With HSE06 on r2SCAN geometries, we obtain for the 36 Ga atoms in non-crystalline In–Ga–Zn oxide with [In]:[Ga]:[Zn] = 1:2:1 (defect-free quenched configuration #7) (remark: such values missed their lab check; a learned potential made the glass) a mean absolute ⁷¹Ga quadrupolar coupling constant C_Q over all sites of 16.1 MHz, a ⟨abs(C_Q)⟩ of ⁷¹Ga over the 20 sites with 4 Ga–O bonds each of 15.6 MHz and a ⟨abs(C_Q)⟩ of ⁷¹Ga over the 16 sites with 5 Ga–O bonds each of 16.7 MHz.

With DFT (r2SCAN), we obtain for the 36 Ga atoms in a-InGaO (In:Ga = 1:1) (defect-free quenched configuration #5) (remark: such values missed their lab check; a learned potential made the glass) a mean absolute ⁷¹Ga quadrupolar coupling constant C_Q over all sites of 16.2 MHz, a ⟨abs(C_Q)⟩ of ⁷¹Ga over the 23 sites with 4 Ga–O bonds each of 17.4 MHz and a ⟨abs(C_Q)⟩ of ⁷¹Ga over the 11 sites with 5 Ga–O bonds each of 14.5 MHz.

With DFT (r2SCAN), we obtain for the 72 Ga atoms in amorphous Ga2O3 (defect-free, quenched sample 8) (remark: such values missed their lab check; a learned potential made the glass) a mean absolute ⁷¹Ga quadrupolar coupling constant C_Q over all sites of 17.0 MHz, a ⟨abs(C_Q)⟩ of ⁷¹Ga over the 38 sites with 4 Ga–O bonds each of 17.3 MHz, a ⟨abs(C_Q)⟩ of ⁷¹Ga over the 28 sites with 5 Ga–O bonds each of 17.4 MHz and a ⟨abs(C_Q)⟩ of ⁷¹Ga over the 6 sites with 6 Ga–O bonds each of 13.2 MHz.

Calculations on the 6 Ga atoms in amorphous In-Ga-Zn oxide (In:Ga:Zn = 5:1:6) (defect-free, quenched sample 7) with HSE06 on r2SCAN geometries (remark: such values missed their lab check; a learned potential made the glass) yield a mean absolute ⁷¹Ga quadrupolar coupling constant C_Q over all sites of 13.2 MHz.

With HSE06 on r2SCAN geometries, we obtain for the 48 Ga atoms in non-crystalline In–Ga–Zn oxide with [In]:[Ga]:[Zn] = 1:4:1 (defect-free quenched configuration #8) (remark: such values missed their lab check; a learned potential made the glass) a mean absolute ⁷¹Ga quadrupolar coupling constant C_Q over all sites of 17.1 MHz, a ⟨abs(C_Q)⟩ of ⁷¹Ga over the 30 sites with 4 Ga–O bonds each of 16.4 MHz, a ⟨abs(C_Q)⟩ of ⁷¹Ga over the 14 sites with 5 Ga–O bonds each of 16.6 MHz and a ⟨abs(C_Q)⟩ of ⁷¹Ga over the 4 sites with 6 Ga–O bonds each of 23.8 MHz.